Simulation summary

compound, space group, case, method, result, experiment
GeSb2Se5, P21/c, -, HSE06+D3, computed least direct gap 0.70 eV; density 5.51 g/cm³, -
Be2SiON2, Pmc2_1, -, hybrid DFT (HSE06), computed least direct gap 7.39 eV, -
MnCo2B4 (manganese cobalt boride), Immm, -, DFT (r2SCAN), energy of formation -0.3 eV per atom, -
intermetallic HfVZn2, Imm2, -, DFT (r2SCAN), volume 16 Å³ per atom, -
intermetallic LiMg2VNi2, I4_1/amd, -, DFT (r2SCAN), density 4.11 g/cm³; energy above competing phases 55 meV/atom; cohesive energy 3.25 eV/atom; states at Fermi level 0.45 per eV per atom, -
Zn2SiO4, I4/mmm, no spin, DFT (r2SCAN), computed least direct gap 3.12 eV, "Zn2SiO4 (willemite, R-3): band gap = 5.4 eV"
VNi3P3 (vanadium nickel phosphide), Pnma, -, r²SCAN+rVV10, energy of formation -0.6 eV per atom, -
Ba3Nb2Mo2O12 (barium niobium molybdenum oxide), Ama2, -, DFT-PBEsol, density 6.39 g/cm³; energy above competing phases 23 meV/atom; states at Fermi level 0.29 per eV per atom, -
cobaltous oxide, P4_2/mmc, -, r²SCAN+U, bulk modulus 142 GPa, "CoO (NaCl type, Fm-3m): bulk modulus = 185 GPa"
Sr3YSb3 (strontium yttrium antimonide), R3, no spin, DFT (r2SCAN), volume 34 Å³ per atom, -
cobalt(II) tantalate, Pbcn, -, r²SCAN+U, bulk modulus 167 GPa, -
Mn4Rh2GaSi, P-4m2, -, DFT (r2SCAN), largest atomic moment 3.73 μB; magnetisation 0.10 T; size of the spin polarisation at Fermi level 63 %; lead of parallel spins over the best other order -188 meV per magnetic atom, -